Computed values

1. Ge$_{4}$Ni$_{2}$Zr$_{3}$ (C2/m), (010)-oriented surface, 6.0 Å film: HSE06 D(E) averaged from about 0.2 eV below to about 0.2 eV above E$_{F}$ 0.418 states/eV per atom
2. Ag$_{2}$Ga$_{2}$SeTe$_{3}$ (C2): r2SCAN bulk modulus B$_{0}$ 49 GPa
3. Ag$_{4}$Se$_{5}$Te (I4/m), (110)-oriented surface, 18.5 Å film: PBEsol specific surface energy 0.5 J m⁻²
4. Pb3SnS4 (P21/m), (010) surface, 8.3 Å film: LDA calculated minimum direct band gap 1.261 eV
5. Te2Se (R3m): HSE06+D3(BJ) (remark: doubtful) average electron effective mass 0.12 m0
6. Ag$_{2}$Cu$_{3}$ (P4/nmm), (101)-oriented surface, 11.3 Å film: EAM (force field) specific surface energy 1.2 J m⁻²
7. A15 SnTa$_{3}$, Be-on-Sn substitution (BeSn), 1 in 8: r2SCAN cell length a 5.269 Å, ⟨d⟩ from the doped site to its 12 NNs 2.841 Å, volumetric strain based on volume per atom -1.323 %
8. FHK$_{2}$ (R$\bar{3}$m): PBEsol elastic stiffness c13 14.25 GPa, elastic stiffness c33 38.32 GPa, elastic stiffness c44 16.20 GPa, ν (Hill average) 0.236, isotropic aggregate V$_{P}$ 4.516 km s⁻¹, polycrystalline shear wave velocity 2.655 km s⁻¹
9. SiSbTe3 (R-3), sheet, 1 layer: r2SCAN+D3(BJ) electron affinity (EA) 3.8 eV
10. Co$_{2}$Fe$_{4}$Ni$_{5}$Pt$_{5}$ (Amm2), Ga-on-Pt substitution (GaPt) (next to 2 Co, 4 Fe, 2 Ni and 4 Pt), 1 in 10: r2SCAN+rVV10 (remark: doubtful: it includes the strain energy of another functional's geometry) substitutional energy -0.4 eV
11. Sr4CaAl9 (R-3m), neutral O interstitial, 28-atom cell: HSE06 D(E) averaged from about 0.4 eV below to about 0.4 eV above E$_{F}$ 0.332 states/eV per atom
12. CGaMo$_{2}$ MAX phase (P6$_{3}$/mmc), (10$\bar{1}$0)-oriented surface, 13.1 Å film: HSE06 calculated VBM–CBM gap 0.0 eV [experiment: bulk CGaMo2 (MAX phase, P63/mmc): band gap = 0 eV (a metal, no gap)]